Simulation summary

Crystal; Symmetry; System; Theory; Remark; Result
RhCoZnSn; F-43m; -; HSE06; doubtful; bulk modulus 141 GPa
Nb₅W₃; #123; neutral missing W atom (site 1 of 2), 32-atom cell, Nb-rich; PBEsol; -; defect formation energy 2.8 eV
(101̄0)-oriented Al₂Fe₃Si surface; #194; 12.4 Å film; r2SCAN+rVV10; -; "density of states within about 0.2 eV of the Fermi level 0.440 states/eV per atom; spin polarisation near the Fermi level -23.36 %; largest spin moment on one atom 2.568 μB"
Ag₃Mg₃Pd₂; #189; substitutional Mn impurity at the Mg site, 1 in 9; PBEsol; -; "density of states within about 0.4 eV of the Fermi level 0.343 states/eV per atom; spin polarisation near the Fermi level -6.07 %; net spin moment of the cell 4.232 μB; largest spin moment on one atom 3.965 μB"
MgPbBr4; P2/m; sheet, 1 layer; HSE06+D3; -; mean electron mass 0.38 m_e
haydeeite (Cl₂Cu₃H₆MgO₆); -; neutral Mg antisite on the Cu site, 36-atom cell, from the pure elements; N12; doubtful: it includes the strain energy of another functional's geometry; defect formation energy -4.5 eV
Al₆TaV; #123; substitutional Ge impurity at the Al site (next to 8 Al and 4 V), 16.7% Ge; PBEsol; -; density of states within about 0.4 eV of the Fermi level 0.484 states/eV per atom
Fe₃Nb₃O₁₁S; #1; far pair; HSE06; "not the ground state; doubtful: it includes the strain energy of another functional's geometry"; interaction energy of the pair (negative for attraction) -0.957 eV
ordered WS₁.₅Se₀.₅; #44; neutral missing S atom (site 1 of 3), 24-atom cell, from the pure elements; r2SCAN+rVV10; -; defect formation energy 3.7 eV
CaCoGa₄; #51; neutral Ga antisite on the Ca site, 24-atom cell, from the pure elements; PBEsol; -; defect formation energy 1.9 eV
TiSi4C5; Cm; neutral C-on-Si antisite (site 4 of 4), 30-atom cell, from the pure elements; r2SCAN+rVV10; doubtful: it includes the strain energy of another functional's geometry; defect formation energy 4.2 eV
AsPd₂Te; #14; substitutional Sb impurity at the As site, 1 in 8; PBEsol; -; density of states within about 0.4 eV of the Fermi level 0.463 states/eV per atom
(100)-oriented NiTi₂ surface; #140; 11.9 Å film; HSEsol; -; computed band gap 0.0 eV
Co₂Fe₆NiPt; #99; -; EAM (force field); doubtful: it relaxed to a cell whose proportions differ from the given one's by over 8%; "shear modulus (Hill average) 71.18 GPa; Young's modulus (Hill average) 189.4 GPa; elastic constant C11 231.2 GPa; elastic constant C12 169.4 GPa; elastic constant C13 164.1 GPa; elastic constant C33 222.1 GPa"
(110)-oriented Ge₂NiRuTi₂ surface; #31; 9.7 Å film; HSE06; -; computed band gap 0.0 eV
ordered InSe₀.₇₅S₀.₂₅; #156; substitutional Br impurity at the Se site (site 3 of 3), 16.7% Br; rev-vdW-DF2; -; computed gap between filled and empty levels 0.000 eV
BiSbSc₂Te₆; #6; -; r2SCAN+D3(BJ); doubtful; mean electron mass 0.89 m_e
(100)-oriented Bi₂CsF₇ surface; #65; 10.9 Å film; r2SCAN+SOC; -; ionization energy 6.7 eV
GaOPS₃; #1; -; HSE06; -; "computed widest gap near the Fermi level 4.178 eV; computed gap between filled and empty levels 4.178 eV"
BiLiSe₄Sn₂; #10; neutral Bi antisite on the Li site, 32-atom cell, from the pure elements; mBEEF; doubtful: it includes the strain energy of another functional's geometry; defect formation energy 2.7 eV
Co₄LaY; #47; substitutional Rh impurity at the Co site (site 2 of 2), 1 in 16; r2SCAN; doubtful; substitution energy -1.0 eV
LaGe2TaO8; I-4; In substituting for Ge (site 1 of 2), 1 in 4; TM; -; "computed widest gap near the Fermi level 2.784 eV; computed gap between filled and empty levels 0.782 eV"
KLaO₆Ti₂; #44; neutral missing La atom, 40-atom cell, from the pure elements; r2SCAN; -; defect formation energy 12.5 eV
Au₂Cs₄Cu₂SSe₂Te; #1; -; LDA; doubtful: it includes the strain energy of another functional's geometry; energy of formation -0.7 eV/atom
In7GaSe4S4; P1; -; r2SCAN+D3(BJ); -; "lattice constant a 3.902 Å; lattice constant b 6.774 Å; lattice constant c 17.13 Å"
(001)-oriented IrPdSr₄ surface; #15; 12.8 Å film; r2SCAN+SOC; -; computed band gap 0.0 eV
Fe6AlGe; P4/mmm; Si substituting for Ge, 1 in 4; r2SCAN; -; substitution energy -0.5 eV
CuNi₂Sn; #47; -; r2SCAN; -; density of states within about 0.4 eV of the Fermi level 0.549 states/eV per atom
CoNi4Cu3; P1; -; PBEsol; -; volume 11 Å³/atom
FeNi₂W; #123; -; PBEsol; -; volume 11 Å³/atom
(101̄0)-oriented AlAs₂Zr₆ surface; #189; 12.7 Å film; HSE06; -; density of states within about 0.2 eV of the Fermi level 0.600 states/eV per atom
BaSr2Pd; Cmcm; -; PBEsol; -; volume 39 Å³/atom